ordered Mg0.25Cd0.75Te (P3m1) was studied in LDA, where its E_form equals -0.46 eV/atom.
Sc4GaAs5 (Imm2) was studied in LAK (remark: doubtful: it includes the strain energy of another functional's geometry), where its E_form equals -0.86 eV/atom.
Within revTPSS, ordered Zn0.8Hg0.2S (R3m) (remark: doubtful: it includes the strain energy of another functional's geometry) is found to have an E_form of -0.58 eV/atom.
Within LDA, Zr8MgAl (P4/m) (remark: doubtful: it includes the strain energy of another functional's geometry) is found to have an E_form of -0.07 eV/atom.
InGa4P4Sb (R3m) was studied in HSE06, where its E_form equals -0.38 eV/atom.
HfSnO4 (C2/c) was studied in MACE-MPA-0 (machine-learned potential), where its E_form equals -2.69 eV/atom.
MgAsPN4 (Cc) was studied in PBEsol, where its E_form equals -0.30 eV/atom.
Within optB88-vdW, SnGe2Br6 (C2/m) (remark: doubtful: it includes the strain energy of another functional's geometry) is found to have an E_form of -0.93 eV/atom.
Al4ZnGa (P4/mmm) was studied in TM, where its E_form equals 0.01 eV/atom.
Within LDA, ordered In0.5Ga0.25Al0.25P (I-4) (remark: doubtful: it includes the strain energy of another functional's geometry) is found to have an E_form of -0.36 eV/atom.
ordered Cs0.25Rb0.25Li0.5Cl (Amm2) was studied in WC (remark: doubtful: it includes the strain energy of another functional's geometry), where its E_form equals -1.94 eV/atom.
ordered CaI0.5Cl1.5 (Cm) was studied in PET-MAD-S 1.6+D3(BJ) (machine-learned potential), where its E_form equals -2.61 eV/atom.
Within r²SCAN, Ag2Au (Immm) is found to have an E_form of -0.06 eV/atom.
TiW2Ir (P4_2/mmc) was studied in LAK, where its E_form equals -0.32 eV/atom.
Within rVV10, HfWSSe3 (P3m1) is found to have an E_form of -0.83 eV/atom.
Within r2SCAN+D3(BJ)-ATM, Ta2NbW3 (Cmmm) is found to have an E_form of -0.05 eV/atom.
RbLiI2 (Cmcm) was studied in PBEsol+D3, where its E_form equals -1.64 eV/atom.
Within HSE06, CaY2InN (P4/mmm) is found to have an E_form of -1.04 eV/atom.
Zr4P2SeS3 (Pm) was studied in LDA (remark: doubtful: it includes the strain energy of another functional's geometry), where its E_form equals -1.54 eV/atom.
LiBaSrO6I (R3) was studied in PBEsol, where its E_form equals -1.96 eV/atom.
HfZr2Pd (P4/mmm) was studied in RPA@r2SCAN, where its E_form equals -0.36 eV/atom.
CdZnGaAl2 (I4mm) was studied in PET-OMAD-S (machine-learned potential), where its E_form equals 0.08 eV/atom.
Within PBEsol, TiSnO4 (I4_1md) is found to have an E_form of -2.38 eV/atom.
LaRuRhP2 (I-4m2) was studied in r²SCAN, where its E_form equals -1.19 eV/atom.